Calculated properties

[GGA-PBEsol] NaBiTe2 (I41/amd), +2.25% shear strain between [110] and [001] (remark: doubtful: the cells may differ in a second way, such as a distortion that only some of them made, so their differences needn't come from the stated change): energy relative to the unstrained cell = 0.115 meV/atom, shear stress = 0.157 GPa
[GGA-PBEsol] InCu3O2 (R-3m, No. 166), biaxially strained by -1.6% in the (0001) plane: lattice constant a = 5.649 Å, lattice constant c = 9.912 Å, density = 6.138 g/cm³, mean distance to the nearest neighbour = 1.942 Å, shortest distance from In to its first shell of neighbours = 2.450 Å, longest distance from In to its first shell of neighbours = 2.450 Å
[HSE06@PBE] BiSbTe3 (Cc, No. 9): calculated band gap = 0.51 eV
[GGA-PBEsol] Th (Im-3m): density of states within about 0.2 eV of the Fermi level = 1.536 states/eV per atom, mean Fermi velocity = 5.225 10⁵ m/s, energy relative to the fcc structure = 136.9 meV/atom
[GGA-PBE] Na2In2S3 (C2/m), -0.8% biaxial strain in the (010) plane: volume = 25.2 Å³ per atom
[r²SCAN] Cr4S3OBr4, 2D sheet, in-plane strain: +2%, biaxial (remark: doubtful): electron affinity = 5.48 eV
[PET-OMAD-S (machine-learned potential)] hexagonal cadmium telluride (P6_3mc, No. 186): shear modulus (Hill average) = 13.04 GPa, Young's modulus (Hill average) = 35.33 GPa, elastic constant C11 = 57.93 GPa, elastic constant C12 = 33.95 GPa, elastic constant C13 = 27.89 GPa, elastic constant C33 = 68.59 GPa [measured: CdTe (F-43m): shear modulus = 14.2 GPa, Young's modulus = 36.5 GPa (polycrystal, 298 K, hot-pressed)]
[GGA-PBE] ReNiP (F-43m, No. 216): density of states within about 0.2 eV of the Fermi level = 1.039 states/eV per atom, mean Fermi velocity = 2.146 10⁵ m/s
[DFT-LDA] zeta′-Ag2Ga, P = 3 GPa: volume = 15.5 Å³ per atom
[HSEsol] zirconium disulfide, 2D sheet: calculated smallest direct gap = 2.564 eV
[B3LYP] FeTeSe (Pmn2_1, No. 31), under uniaxial strain of -1.5% in the [010] direction: calculated band gap = 1.89 eV
[GGA-PBE] GeGa2Sb2Se7 (P3m1) (remark: doubtful: it includes the strain energy of another functional's geometry): formation energy = -0.30 eV per atom
[MACE-MPA-0 (machine-learned potential)] BiRuO3 (R3c), +2.4% uniaxial strain along [0001]: volume = 12.9 Å³ per atom
[GGA-PBEsol] Pd2GeSi (P21/m): volume = 15.2 Å³ per atom
[GGA-PBE] KTlI2 (P-3m1, No. 164): calculated smallest direct gap = 2.970 eV
[DFT-LDA] Ag3CuCo2Sn2 (Amm2): net magnetic moment = 0.24 μB per atom
[GGA-PBEsol] NaFeSn2O6 (C2/c, No. 15), in the ferromagnetic phase: volume = 13.9 Å³ per atom
[DFT-LDA] δ-tungsten mononitride (P-6m2, No. 187): density of states within about 0.2 eV of the Fermi level = 0.488 states/eV per atom, mean Fermi velocity = 7.335 10⁵ m/s
[PET-OMat-S (machine-learned potential)] NaAs (P4/mmm, No. 123): volume = 20.5 Å³ per atom
[PBE+U] Pb3ZnV2O9 (P-3m1, No. 164): lattice constant a = 5.613 Å, lattice constant c = 7.001 Å
[HSE] Ba2TiSnO6 (P4/mmm, No. 123): calculated smallest direct gap = 3.424 eV
[SevenNet-0 (machine-learned potential)] SbNbSe4 (Cmmm, No. 65): volume = 27.9 Å³ per atom
[MS2] PtAu2CoSi4 (Pm), on the lattice of PtPd2CoSi4: density of states within about 0.2 eV of the Fermi level = 0.354 states/eV per atom
[GGA-PBEsol] HgMg3S2Se2 (P3m1, No. 156): bulk modulus = 53 GPa
[DFT-LDA] MgGeSn2O6 (R3, No. 146) (remark: doubtful: it includes the strain energy of another functional's geometry): formation energy = -1.98 eV per atom
[PET-OMat-S (machine-learned potential)] ErHfC4 (Pmmm, No. 47), biaxially strained by +0.5% in the (010) plane: volume = 10.4 Å³ per atom
[RPBE] CrMoN2 (P-3m1) (remark: doubtful: it includes the strain energy of another functional's geometry): formation energy = -0.26 eV per atom
[PW91] AlBCO, 2D sheet: calculated band gap = 1.39 eV
[r²SCAN] HfGeSi2O8 (Pmmm), at 20 GPa: volume = 8.9 Å³ per atom
[GGA-PBEsol] CdZn2S2Se (P3m1, No. 156), biaxially strained by -2.4% in the (0001) plane: lattice constant a = 3.838 Å, lattice constant c = 10.01 Å, density = 5.022 g/cm³, mean distance to the nearest neighbour = 2.371 Å, shortest distance from S to its first shell of neighbours = 2.316 Å, longest distance from S to its first shell of neighbours = 2.491 Å
[GGA-PBEsol] AuGaTe2 (P4/nmm, No. 129) (remark: doubtful: it includes the strain energy of another functional's geometry): formation energy = -0.08 eV per atom
[r²SCAN] Pb2NbTiO6 (P4/mmm, No. 123), +3% strain along the [110] axis, no transverse cell relaxation: net magnetic moment = 0.07 μB per atom